Computed values

Crystal, System, Theory, Remark, Result
aluminum nitride (AlN), "Ca–Ca defect pair (Ca(Al)–Ca(Al)), charge -1, spin 1/2, about Cs symmetry, nucleus: Al with 4 N at 1.87 to 1.90 Å, 4.5 Å from the atom with the most spin, mean of 2 alike", PBEsol on HSE06 geometries, "the sign means little, as η is near 1", ²⁷Al quadrupolar coupling constant -2.18 MHz
corundum (alumina), "Cl–Ge defect pair (Cl(O)–Ge(Al)), charge -1, spin 1/2, about C1 symmetry, nucleus: Al with 5 O at 1.80 to 1.99 Å and 1 Cl at 2.12 Å, 4.4 Å from the atom with the most spin", r2SCAN on HSE06 geometries, -, ²⁷Al quadrupolar coupling constant -4.71 MHz; spin-up minus spin-down electron count in the atom's Voronoi cell 0.008 electrons